Calculated properties

Calculations on BiSn3Zn4Ba2 (P-4m2) with r2SCAN yield an enthalpy of formation of -0.5 eV per atom.
With r²SCAN+rVV10, we obtain for PuPbCl6 (R-3) a valence-band effective DOS at 300 K of 2.3e+19 cm^-3, a separation of the two highest valence bands in the VBM spin channel of 0.47 eV and an energy distance to the opposite-spin VBM of 0.49 eV.
With r2SCAN, we obtain for La5CaS8 (I-4) an elastic constant C11 of 128 GPa, an elastic constant C12 of 35.3 GPa, an elastic constant C13 of 47.9 GPa, an elastic constant C33 of 128 GPa, an elastic constant C44 of 30.8 GPa and an elastic constant C66 of 26.1 GPa.
Calculations on Co2SrBr6 (C2/c) with r²SCAN+U+rVV10 yield a NN Co–Br separation of 2.37 Å and a NN Sr–Br separation of 3.02 Å.
Calculations on In4AuCu2 (R-3m) with r2SCAN yield a volume-specific absorption cross-section σ_abs/V of a small sphere in H₂O (400–700 nm) of 9.6 μm²/μm³ and a volume-specific absorption cross-section σ_abs/V of a small sphere in H₂O (700–1350 nm) of 2.2 μm²/μm³.
With r²SCAN+rVV10 shifted to the HSE06 gap, we obtain for C10H12CdCl2CuN4O7 (P-1) a long-wavelength limit of the optical refractive index n∞ of 1.74, a clamped-ion dielectric permittivity ε(∞) of 3.01, a real refractive index (589 nm) of 1.78, a birefringence Δn at long wavelengths of 0.296, a Δn at 589 nm of 0.326 and an Abbe's number of 24.
With r²SCAN+rVV10, we obtain for YNaCs2At6 (Fm-3m) an enthalpy of formation of -1.4 eV per atom.
With r2SCAN, we obtain for Cu4ZrSc2Si4 (Immm) an enthalpy of formation of -0.7 eV per atom.
With r²SCAN + spin-orbit coupling, we obtain for Zr3K2OF12 (R-3m) a valence-band spin splitting of 0.00 meV, an α (VB spin splitting) of 0.00 eV Å, a magnitude of the conduction-band spin splitting of 0.00 meV and a k-linear conduction-band spin-splitting coefficient of 0.00 eV Å.
With r2SCAN, we obtain for AlPtPdBa (R3m) an enthalpy of formation of -0.9 eV per atom.
Calculations on Ga6PdRuBa2 (R-3m) with r2SCAN yield a wavelength of the dip in R(λ) of 660 nm and a minimum reflectance of the dip of 48 %.
With r2SCAN, we obtain for NiInZrSe3 (Cmcm) a mean Bader basin volume V_Bader of Ni of 13.2 Å³, a mean Bader basin volume V_Bader of In of 25.5 Å³, a mean Bader basin volume V_Bader of Zr of 13.4 Å³ and a mean Bader basin volume V_Bader of Se of 28.0 Å³.